When Ru at an interstitial site (Ru(i)) in m-HfO2 (charge +3, spin 1/2, about Ci symmetry, nucleus: Hf with 7 O at 2.03 to 2.22 Å, 3.83 Å from the atom with the most spin, mean of 2 alike) is calculated with HSE06 (remark: hardly checked against measurements for such a metal; the isotropic part lacks core polarization), the principal ¹⁷⁷Hf hyperfine value (smallest in size) is 6.24 MHz, the principal ¹⁷⁷Hf hyperfine value (middle in size) is 6.38 MHz and the principal ¹⁷⁷Hf hyperfine value (largest in size) is 8.95 MHz.